Computed values

DFT-PBEsol run on In5AlN6 (P3m1, trigonal) finished: lattice constant a = 3.464 Å, lattice constant c = 16.91 Å
DFT (r2SCAN) run on ordered ZnSi0.5Ge0.5As2 (I-4, tetragonal), Al_Si center, 1 in 4 finished: lattice constant a = 5.627 Å, lattice constant c = 11.17 Å, mean distance from the doped site to its 4 nearest neighbours = 2.436 Å, change in volume per atom = 0.543 %
DFT (r2SCAN) run on Ga4Al2As5N (Pm, monoclinic), v_Al× center (next to 1 N), 24-atom cell finished: theoretical widest gap near the Fermi level = 0.201 eV, theoretical gap between filled and empty levels = 0.000 eV
HSE03 run on (110)-oriented cubic boron antimonide surface, 7.4 Å film finished: electron affinity = 4.36 eV
MACE-MPA-0 (machine-learned potential) run on BaAg2HfO4 (C2/m, monoclinic) finished: shear modulus (Hill average) = 27.07 GPa, Young's modulus (Hill average) = 73.17 GPa
PET-MAD-S 1.6 (machine-learned potential) run on ordered Cd0.2Zn0.8S0.2Te0.8 (Imm2, orthorhombic) finished: lowest optical phonon at the zone centre (negative if imaginary) = 43.26 cm⁻¹
DFT-PBE run on ordered Ge0.5Si0.5O2 (C222_1, orthorhombic), v_O× center (site 1 of 2), 24-atom cell finished: mean outward shift of the defect site's first shell of neighbours = -0.289 Å, largest shift of a host atom = 0.479 Å
DFT-PBE run on Hf2CSn MAX phase (P63/mmc), Zr substituting for Hf, 25% Zr finished: density of states within about 0.4 eV of the Fermi level = 0.366 states/eV per atom